Calculated properties

low-density amorphous InGaZnO$_{4}$ (mass density 5.53 g/cm³) containing an H_i defect, Fermi level at the conduction band minimum, against ½H2 by HSE06 (relaxed in HSE06) (remark: a learned potential made the glass; not checked against measurements) => formation energy standard deviation among defect sites, charge +1 0.25 eV, site-to-site spread (1σ) in the formation energy of the -1 state with only the hydride counted for the -1 state 0.31 eV